First-principles data

When an ordered monolayer of the thiol C11H22S (R-SH → RS* + H*, R = undec-10-enyl, H* on a surface anion) on bare α-Al2O3(0001) is calculated with optB88-vdW on rev-vdW-DF2 geometries (remark: this kind of calculation missed its lab check), the grafting density giving the lowest per-molecule energy (of 2.56, 3.41 and 5.11) is 2.56 molecules/nm².
We ran BEEF-vdW on rev-vdW-DF2 geometries on an ordered monolayer of the alcohol C4H10O (R-OH → RO* + ½ H2, R = butyl) on bare Cu(111) (remark: this kind of calculation missed its lab check) and found that its grafting density giving the lowest per-molecule energy (of 3.64, 4.55 and 5.21) is 3.64 molecules/nm².
We ran optB88-vdW on rev-vdW-DF2 geometries on an ordered monolayer of the amine C12H27N (R-NH2 → RNH2*, R = dodecyl) on unmodified cobalt (0001) (remark: this kind of calculation missed its lab check) and found that its grafting density giving the lowest per-molecule energy (of 3.81, 4.76 and 5.44) is 3.81 molecules/nm².
When an ordered monolayer of the amine C10H6F17N (R-NH2 → RNH2*, R = 1H,1H,2H,2H-perfluorodecyl) on bare monoclinic HfO2(001) is calculated with rev-vdW-DF2 (remark: this kind of calculation missed its lab check; at one density or more, includes a rearrangement of the surface), the grafting density giving the lowest per-molecule energy (of 1.9, 2.53 and 3.79) is 2.53 molecules/nm².
We ran optB88-vdW on rev-vdW-DF2 geometries on an ordered monolayer of the carboxylic acid C12H22O2 (R-COOH → RCOO* + H*, R = undec-10-enyl, H* on a surface anion) on uncoated Cu2O(111) substrate (remark: this kind of calculation missed its lab check; a non-stoichiometric surface may be more stable; at one density or more, not every molecule is bonded to the surface; at one density or more, protons moved, so the layer isn't quite the equation's product; at one density or more, includes a rearrangement of the surface) and found that its optimal packing density in terms of energy per molecule, comparing 3.23 and 4.84 is 3.23 molecules/nm².
We ran rev-vdW-DF2 on an ordered monolayer of the thiol C8H18S (R-SH → RS* + H*, R = octyl, H* on a surface anion) on pristine (101) face of TiO2 in the anatase structure (remark: this kind of calculation missed its lab check; at one density or more, protons moved, so the layer isn't quite the equation's product) and found that its grafting density giving the lowest per-molecule energy (of 2.58, 3.45 and 5.17) is 2.58 molecules/nm².
When an ordered monolayer of the amine C8H19N (R-NH2 → RNH2*, R = octyl) on uncoated TiN(100) substrate is calculated with optB88-vdW on rev-vdW-DF2 geometries (remark: this kind of calculation missed its lab check), the grafting density giving the lowest per-molecule energy (of 3.2, 3.74 and 4.48) is 3.20 molecules/nm².
When an ordered monolayer of the alcohol C4H10O (R-OH → RO* + H*, R = butyl, H* on a surface anion) on clean monoclinic WO3(001) is calculated with r²SCAN+rVV10 on rev-vdW-DF2 geometries (remark: this kind of calculation missed its lab check; at one density or more, protons moved, so the layer isn't quite the equation's product), the optimal packing density in terms of energy per molecule, comparing 1.84 and 3.69 is 3.69 molecules/nm².
We ran optB88-vdW on rev-vdW-DF2 geometries on an ordered monolayer of the thiol C12H26S (R-SH → RS* + ½ H2, R = dodecyl) on unmodified molybdenum (110) (remark: this kind of calculation missed its lab check) and found that its grafting density giving the lowest per-molecule energy (of 3.58, 4.09 and 4.77) is 3.58 molecules/nm².
When an ordered monolayer of the alcohol C18H38O (R-OH → RO* + ½ H2, R = octadecyl) on unmodified tungsten (110) is calculated with BEEF-vdW on rev-vdW-DF2 geometries (remark: this kind of calculation missed its lab check), the grafting density giving the lowest per-molecule energy (of 3.54, 4.04 and 4.72) is 4.72 molecules/nm².